| Compound | Symmetry | Theory | Remark | Formation energy [eV per atom] |
|---|---|---|---|---|
| Hg7S6Se | R3m | PBEsol+D3(BJ) | doubtful: it includes the strain energy of another functional's geometry | -0.37 |
| InGa2BN4 | Pm | MACE-MPA-0 (machine-learned potential) | - | -0.22 |
| CuCaC2 | Amm2 | rev-vdW-DF2 | doubtful: it includes the strain energy of another functional's geometry | 0.01 |
| KTaF6 | P42/mcm | DFT-PBEsol | - | -3.27 |
| Hf2C | P-31m | DFT-PBEsol | - | -0.60 |
| Mn5Mg2Se2Te5 | R3m | DFT-PBEsol | not the ground state | -0.22 |
| silver aluminum oxide | P3m1 | DFT-PBEsol | - | -1.94 |
| Rh6VW | P-6m2 | vdW-DF2 | doubtful: it includes the strain energy of another functional's geometry | -0.19 |
| Ca2LaNbO6 | C2/m | DFT-PBEsol | - | -3.07 |
| Cd4MgSeTe4 | R3m | DFT-r2SCAN | - | -0.69 |
| YNi2GeP | I4mm | LAK | doubtful: it includes the strain energy of another functional's geometry | -0.80 |
| Au2TeS3 | Cc | mBEEF | doubtful: it includes the strain energy of another functional's geometry | 0.07 |
| Y3FeZn2 | P4/mmm | DFT (LDA) | doubtful: it includes the strain energy of another functional's geometry | -0.18 |
| GaAg3 | Pm-3m | WC | - | -0.02 |
| Mg2AsP3 | C2 | PET-OMat-S (machine-learned potential) | - | -0.36 |
| WSnS3Se | P3m1 | LAK | doubtful: it includes the strain energy of another functional's geometry | -0.35 |
| TaNbAsBi | Pmm2 | SCAN | doubtful: it includes the strain energy of another functional's geometry | -0.07 |
| YSc5O9 | P3m1 | DFT-r2SCAN | - | -3.74 |
| YNiAuZn | R3m | MS2 | doubtful: it includes the strain energy of another functional's geometry | -0.46 |
| Pb4BeS5 | R-3m | MACE-MPA-0 (machine-learned potential) | - | -0.39 |
| InPt2W | P4/mmm | OFR2 | - | -0.25 |
| BaSnS3 | C2/m | vdW-DF-cx | - | -1.42 |
| Ca2SrNAs | P4/mmm | PET-MAD-S 1.6+D3(BJ) (machine-learned potential) | - | -1.27 |
| anatase-type TaNO | - | DFT-r2SCAN | - | -2.13 |
| Ga3SbNAs3 | Amm2 | DFT-r2SCAN | - | 0.04 |
| Cu2FeCd3O6 | C2/m | AM05 | - | -0.79 |
| Pd5FePt2 | I4/mmm | TPSS | doubtful: it includes the strain energy of another functional's geometry | -0.07 |
| Pt7Te | Fm-3m | vdW-DF3-opt1 | - | 0.08 |
| BaSrLaTaO6 | Cm | DFT-HSE06 | - | -3.18 |
| Ta4CN3 | Cmm2 | PET-OMat-S (machine-learned potential) | - | -1.03 |
| Ba2SrLaO4 | C2/m | MACE-MPA-0 (machine-learned potential) | - | -2.79 |
| SnPb3O6 | R-3 | DFT-PBEsol | - | -1.20 |